The (100) surface of PdAu$_{2}$In (I-4m2, #119) (4.1 Å film) was studied in HSE06, where its work function Φ equals 4.66 eV.
The (001) surface of NiFe$_{2}$Se$_{4}$ (C2/m, #12) (10.4 Å film) was studied in r2SCAN (remark: doubtful), where its work function Φ equals 5.11 eV.
The (100) surface of Cu$_{8}$Si (I4/mmm, #139) (11.3 Å film) was studied in HSE12, where its work function Φ equals 4.21 eV.
A thin film exposing the (111) face of Y$_{6}$Al$_{2}$C (about 11 Å thick (on the ordered crystal's own axes), with Ga for the outermost Al) was studied in optPBE-vdW, where its work function Φ equals 3.71 eV.
Within GAM, the (110) surface of BaYIn$_{2}$ (P4/mmm, #123) (5.5 Å film) is found to have a work function Φ of 2.95 eV.
The (010) surface of Ir$_{2}$Sn$_{3}$ (C2/c, #15) (12.0 Å film) was studied in HSE06, where its work function Φ equals 4.25 eV.
The (101) surface of WGe$_{2}$ (I4/mmm, #139) (12.3 Å film) was studied in HSEsol, where its work function Φ equals 4.99 eV.
The (001) surface of MnPt$_{6}$Ni$_{5}$ (P2/m, #10) (19.4 Å film) was studied in HSE06 (remark: doubtful), where its work function Φ equals 4.68 eV.
The (100) surface of LaSnSe (P4/nmm, #129) (12.5 Å film) was studied in HSE12, where its work function Φ equals 3.89 eV.
The (100) surface of PuOBr (P4/nmm, #129) (8.1 Å film) was studied in PBEsol+SOC (remark: doubtful), where its work function Φ equals 3.53 eV.
Within PBEsol, a (10-11) film of BaFe2H6 (about 9 Å thick (on the ordered crystal's own axes), with Cl for the outermost H) (remark: doubtful: the cells may differ in a second way, such as a distortion that only some of them made, so their differences needn't come from the stated change) is found to have a work function Φ of 4.70 eV.
The (100) surface of Ca$_{2}$Pd$_{2}$Ge (C2/c, #15) (9.4 Å film) was studied in HSE06, where its work function Φ equals 2.92 eV.
The (101) surface of U$_{2}$SbN$_{2}$ (I4/mmm, #139) (10.9 Å film) was studied in PBEsol+SOC, where its work function Φ equals 2.47 eV.
The (100) surface of Mg2InBi (Pmmn) (8.0 Å film) was studied in PBEsol (remark: doubtful: the k-mesh, or the interpolation on it, may be too coarse), where its work function Φ equals 3.69 eV.
Within HSE12s, the (010) surface of Ti3Ru (Cmcm) (4.4 Å film) is found to have a work function Φ of 4.25 eV.
Within LDA, a thin film exposing the (110) face of CaNbRh$_{2}$ (about 9 Å thick (on the ordered crystal's own axes), with Sr for the outermost Ca) is found to have a work function Φ of 3.45 eV.